francium cadmium sulfide Fr₂Cd₂S₃ in C2/m by r2SCAN+rVV10 => electron band mass 0.25 m_0
potassium hexafluoroiridate(IV) in P-3m1 by r²SCAN => electron band mass 44.00 m_0
BeSnAsP in I2₁2₁2₁ by r²SCAN => electron band mass 0.34 m_0
samarium cobaltate perovskite by r2SCAN+U => electron band mass 1.10 m_0
C15H13ClNO2PSe in P-1 by r2SCAN+rVV10 => electron band mass 9.70 m_0
LaPS₄ in P2₁/c by r2SCAN+rVV10 => electron band mass 1.20 m_0
CdC₂H₃PO₃·H₂O in Pmn2₁ by r2SCAN+rVV10 => electron band mass 1.40 m_0
Rb3Hg2ZnF9 in P-3m1 by r²SCAN => electron band mass 0.43 m_0
potassium thallium bromide KTl₃Br₄ in Cmmm by r2SCAN+rVV10 => electron band mass 0.37 m_0
BaCuPo2O7 in Ama2 by r²SCAN => electron band mass 1.80 m_0
Cs2RbBAs2 in C2/c by r2SCAN+rVV10 => electron band mass 0.61 m_0
calcium gallium arsenide Ca₃GaAs₃ in Cmce by r2SCAN+rVV10 => electron band mass 0.48 m_0
ordered Rb₀.₅K₀.₅AuS in Amm2 by r2SCAN+rVV10 => electron band mass 0.48 m_0
BiMnTeO₆ in P2₁/c by r2SCAN+U => electron band mass 3.20 m_0
holmium orthotantalate in P2/c by r²SCAN => electron band mass 1.90 m_0
thallium iron bromide TlFeBr₄ in Pnna by r2SCAN+U+rVV10 => electron band mass 17.00 m_0
potassium samarium protactinium selenide K₂Sm₂PaSe₆ in C2/m by r2SCAN+rVV10 => electron band mass 1.40 m_0
TeSeO₄ in Cc by r²SCAN => electron band mass 0.57 m_0
PbGd2I2 in P-3m1 by r2SCAN+rVV10 => electron band mass 0.35 m_0
Bi2CdTcO6 in R3 by r²SCAN => electron band mass 0.78 m_0
NaGeP in R3m by r2SCAN+rVV10 => electron band mass 0.29 m_0
thallium gallium fluoride TlGa₂F₉ in P321 by r²SCAN => electron band mass 0.67 m_0
rubidium silver plutonium selenide RbAgPuSe₃ in Cmcm by r2SCAN+rVV10 => electron band mass 8.70 m_0
francium rubidium telluride Fr₃RbTe₂ in P-4m2 by r2SCAN+rVV10 => electron band mass 0.29 m_0
C11H12N2O9 in P-1 by r2SCAN+rVV10 => electron band mass 15.00 m_0
C₂H₈INS in P2₁/c by r2SCAN+rVV10 => electron band mass 0.88 m_0
barium nickel ruthenium oxide Ba₃NiRu₂O₉ in P-3m1 by r2SCAN+U => electron band mass 4.40 m_0
potassium thulium copper selenide KTm₂Cu₃Se₅ in Cmcm by r²SCAN => electron band mass 0.50 m_0
TlRu(SO4)2 in C2/m by r²SCAN => electron band mass 43.00 m_0
hafnium molybdenum oxide HfMoO₄ in I4₁/amd by r2SCAN+U => electron band mass 1.10 m_0
thallium praseodymium molybdenum oxide TlPrMo₂O₈ in P4/nnc by r²SCAN => electron band mass 1.60 m_0
Te₂SO₇ in Pmn2₁ by r2SCAN+rVV10 => electron band mass 0.82 m_0